KAgCO3 (Ibca) | r²SCAN | enthalpy of formation -1.42 eV/atom
MnAl$_{2}$ (I4/mmm, tetragonal), no spin | r²SCAN | D$_{calc}$ 4.66 g cm⁻³ | cohesive energy E$_{c}$ 3.53 eV/atom | Fermi-level density of states 2.236 per eV per atom
CuCd$_{6}$ (Cmcm, orthorhombic) | r²SCAN | D$_{calc}$ 8.74 g cm⁻³ | E$_{compound}$ − E$_{competing}$ phases 15 meV/atom | cohesive energy E$_{c}$ 1.46 eV/atom | Fermi-level density of states 0.29 per eV per atom
Te$_{2}$Se (P3m1, trigonal) | r²SCAN+D4 | net magnetic moment μ 0.00 Bohr magnetons per atom
Ni$_{3}$GaSn$_{2}$ (P6/mmm, hexagonal) | r²SCAN | volume 16.1 Å³ per atom
CaAl2Si2-type BaMg$_{2}$As$_{2}$, face: (1 0 1), atoms: as cut | a search for surface states (r²SCAN) | computed energy range of the band gap covered by surface states 0.04 eV | computed extent of occupied surface states into the band gap 0.04 eV | computed in-gap extent of unoccupied surface states below the bulk CBM 0.00 eV
FeB$_{2}$ (Pnma, orthorhombic) | r²SCAN, harmonic | lowest Γ-point optical phonon frequency (r2SCAN, negative if imaginary) 247 cm⁻¹ | highest zone-centre mode frequency from r²SCAN, neglecting LO–TO splitting 947 cm⁻¹ | ω$_{min}$ at cell-doubling q-points (r2SCAN, negative if imaginary) 188 cm⁻¹ | phonon ω$_{min}$ (r2SCAN, negative if imaginary, else 0) 0 cm⁻¹ | highest phonon frequency calculated with r2SCAN 947 cm⁻¹ | phonon DOS centroid (r2SCAN) 503 cm⁻¹
V3CrIr4 (Cmmm), (221) surface | r²SCAN | surface energy 2.38 J/m2
Co$_{3}$Rh (P$\bar{6}$m2, hexagonal) | r²SCAN | net magnetic moment μ 1.54 Bohr magnetons per atom
Rb$_{6}$Na$_{4}$Tl$_{12}$Pb (Im$\bar{3}$, cubic) | r²SCAN+rVV10 | D$_{calc}$ 6.91 g cm⁻³ | E$_{compound}$ − E$_{competing}$ phases -2 meV/atom | cohesive energy E$_{c}$ 1.97 eV/atom | Fermi-level density of states 0.21 per eV per atom
Sr2Nb5O9 (P4/mmm) | GGA-PBEsol | D$_{calc}$ 6.37 g cm⁻³ | E$_{compound}$ − E$_{competing}$ phases 41 meV/atom | Fermi-level density of states 0.17 per eV per atom
scheelite ThGeO$_{4}$, (103) surface plane | r²SCAN | surface energy 1.24 J/m2
LaNiAl$_{6}$ (P4/mmm, tetragonal) | r²SCAN | bulk modulus B$_{0}$ 91 GPa
SrCu$_{2}$O$_{2}$ (I4$_{1}$/amd, tetragonal) | HSE | enthalpy of formation -1.44 eV/atom
Ca$_{2}$As$_{2}$O$_{7}$ (P$\bar{1}$, triclinic) | r²SCAN | enthalpy of formation -2.26 eV/atom
high-temperature clinoenstatite (MgSiO$_{3}$), (110) surface plane | the study of adsorption in HSE06 (starting from r²SCAN's structures) | energy of adsorption of OH from the Heyd–Scuseria–Ernzerhof (HSE06) functional 1.84 eV
GdMnAl$_{4}$ (Cmcm, orthorhombic), (150) surface plane | r²SCAN | surface energy 1.27 J/m2
TlBiF$_{4}$ (P2$_{1}$/m, monoclinic) | r²SCAN+rVV10 | shear modulus G 20 GPa | elastic modulus 53 GPa
Sc$_{5}$Si$_{3}$ (P6$_{3}$/mcm, hexagonal), (10$\bar{1}$2) surface plane | r²SCAN | surface energy 1.42 J/m2
Gd2W4O15 (P21/c), (010) surface | r²SCAN | H adsorption energy at an anion site 0.28 eV
Cs2KZrOF5 (I4mm) | DD-r²SCANH with spin-orbit coupling | minimum direct energy gap less the fundamental gap with the dielectric-dependent hybrid DD-r²SCANH 0.00 eV
NiCu$_{5}$ (Cmmm, orthorhombic) | r²SCAN | shear modulus G 63 GPa | elastic modulus 168 GPa
Cd$_{2}$Ti$_{3}$O$_{8}$ (C2/m, monoclinic), (31$\bar{1}$) surface plane | r²SCAN | surface energy 0.73 J/m2
ordered Mg$_{0.5}$Cd$_{0.5}$Te$_{0.25}$Se$_{0.75}$ (C2, monoclinic), In substitutional on Cd (InCd) | r²SCAN+rVV10, against HSE06's band edges | donor level below the CBM 0.39 eV | min(E$_{T}$ − E$_{V}$, E$_{C}$ − E$_{T}$) for the deepest defect level 0.39 eV | defect PL peak position 1.30 eV | classical capture barrier height in the configuration coordinate diagram 0.61 eV